[DFT (r2SCAN)] CaNi2Sn (R-3m, no. 166): EFG V_zz (Ca) = -3.76 ×10²¹ V/m², asymmetry parameter of the electric field gradient at Ca = 0.00, Ca quadrupolar coupling constant C_Q (absolute value) = 3.71 MHz, highest Ca NQR frequency = 0.795 MHz, EFG V_zz (Ni) = 3.36 ×10²¹ V/m², asymmetry parameter of the electric field gradient at Ni = 0.00
[DFT (r2SCAN)] Hf6CrAs2 (P-62m, no. 189): ρλ along the worst axis = 66.3 ×10⁻¹⁶ Ω m²
[DFT (r2SCAN)] Ti4Pt5Al (P4/mmm, no. 123): magnetization M = 0.00 μ_B/atom
[DFT (r2SCAN)] Sr3Cu2Zn4 (C2/m, no. 12): ρλ along the worst axis = 31.6 ×10⁻¹⁶ Ω m²
[r2SCAN+rVV10] C13H13N5O (P-1, no. 2): electron effective mass along an axis tilted 10 degrees from [1−10] = 1.9 m₀, electron effective mass along an axis tilted 5 degrees from [111] = 7.3 m₀, electron effective mass along an axis tilted 14 degrees from [11−1] = 22 m₀
[DFT (r2SCAN)] La4ZnGe3 (Pmm2): E_f = -0.80 eV atom⁻¹
[DFT (r2SCAN)] TiNiRhIn (I-4m2, no. 119): indium 5s occupation number per atom = 1.2, band center ε_5s − E_F of occupied In states = -6.95 eV, indium 5p occupation number per atom = 2.5, band center ε_5p − E_F of occupied In states = -3.56 eV
[DFT (r2SCAN)] ZnGa3 (P4/mmm, no. 123): average volume of zinc atoms by Bader partitioning = 16.2 Å^3, average volume of gallium atoms by Bader partitioning = 17.8 Å^3
[DFT (r2SCAN)] MgAgIn (P-6m2): E_f = -0.10 eV atom⁻¹
[r2SCAN+U] YFe(AsO4)2 (I-4m2): modulus of elasticity in shear = 61.2 GPa, Young's modulus (Y) = 161 GPa, Poisson's ratio σ = 0.31, ρ = 4.85 g/cm³, inverse volume compressibility = 138 GPa, universal elastic anisotropy index = 1.1
[hybrid DFT (HSE06)] Sc3ZrN3 (I-43m, no. 217): calculated VBM–CBM gap = 0.00 eV
[r2SCAN+rVV10] Ba2GeTe2S2 (P21/m, no. 11): C44 = 20.3 GPa, C55 = 21.3 GPa, C66 = 12.5 GPa, C15 = -11.2 GPa, C25 = 0.5 GPa, C35 = 9.1 GPa
[r2SCAN + SOC] Rb2GeS3 (C2/m, no. 12): valence-band spin-splitting energy = 0.00 meV, spin-splitting parameter α of the valence band = 0.00 eV Å, SOC-induced conduction-band spin splitting = 0.00 meV, coefficient α of the linear-in-k spin splitting in the conduction band = 0.00 eV Å
[DFT (r2SCAN)] Re7B3 (P63mc, no. 186): bulk modulus K = 389 GPa [experimental value: bulk modulus = 390 GPa (high-pressure X-ray diffraction)]
[DFT (r2SCAN)] YPtAu2 (I4/mmm, no. 139): interband contribution to ε_2 at 3 eV = 14, interband contribution to ε_2 at 5 eV = 7.9
[DFT (r2SCAN)] MnCuP (Pnma, no. 62): density of electronic states at ε_F = 0.018 per eV per atom